BaMo2O7 [P21/c] / r²SCAN / enthalpy of formation -2.46 eV/atom
VTa₂O₆ [P4₂/mnm] / r²SCAN+U / enthalpy of formation -3.03 eV/atom
LiCrO2 [Cmc21] / r²SCAN+U / enthalpy of formation -2.38 eV/atom
VThO₄ [I4₁/a] / HSE06 / mean atomic volume 12.9 A^3/atom
Tc₃Cu₂Sr₃O₁₀ [P1] / r²SCAN+U / mean atomic volume 12.3 A^3/atom
Mo₂NbTiYO₁₂ [Cm] / r²SCAN+rVV10 / ρ 4.55 g/cc / energy relative to competing phases 69 meV per atom / E_coh 6.41 eV/atom
orthorhombic CuGeO3 [Pmma] / r²SCAN+U+rVV10 / energy of the lowest non-altermagnetic order relative to the lowest altermagnetic order -4.3 meV per magnetic atom
Nb₅N₄ [Cm] / r²SCAN / mean atomic volume 12.3 A^3/atom
Ru₃Tc [Pmm2] / r²SCAN / ρ 12.20 g/cc / energy relative to competing phases 13 meV per atom / E_coh 6.34 eV/atom / N(EF) 0.71 per eV per atom
TiHf₂N₄ [Pnma] / r²SCAN / ρ 9.72 g/cc / energy relative to competing phases 68 meV per atom / E_coh 6.97 eV/atom
CoCe₂Se₄ [P2₁] / r²SCAN / energy of the lowest non-altermagnetic order relative to the lowest altermagnetic order -2.3 meV per magnetic atom
NdMnGe [P4/nmm] / r²SCAN (remark: 4f levels left out; without spin-orbit coupling) / calculated band gap Eg 0.00 eV
LaCF [C2/m] / r²SCAN+rVV10 / mean atomic volume 16.4 A^3/atom
BaY2SnSe6 [C2/m] / r²SCAN / enthalpy of formation -1.71 eV/atom
Bi₃CrAs [C2/m] / r²SCAN+rVV10 / magnetic moment 0.00 μ_B/atom
Sb₂O₆C₂ [P1̄], spin-unpolarized / r²SCAN+rVV10 / mean atomic volume 15.0 A^3/atom
Ni₃FeTb₄C₃ [Ama2] / r²SCAN (remark: 4f moments left out) / magnetic moment 0.00 μ_B/atom
CsZnBi [Cmcm] / HSE06 / calculated band gap Eg 0.92 eV
Be₈Ni₁₄Mn₃Si₃ [P4/nmm] / r²SCAN / compression modulus 189 GPa
NiCoCr₃SiC [F4̄3m] / r²SCAN (remark: the magnetic order is undecided) / site magnetic moment (max.) 2.00 μB / magnetisation μ0M 0.09 T / unsigned degree of spin polarisation at EF 33 % / lowest energy among non-FM spin configurations, referenced to FM -61 meV per magnetic atom
BiWNb₆ [Pm3̄] / r²SCAN / mean atomic volume 18.5 A^3/atom
Fe3Ru3Ag [Cm] / r²SCAN (remark: the magnetic order is undecided) / magnetic moment 1.18 μ_B/atom
Bi₄Zn₃Ba₃ [Pnna] / r²SCAN / mean atomic volume 34.5 A^3/atom
(010) AlAu₅Li₂ surface [Pbam] / r²SCAN / surface formation energy 0.99 J/m^2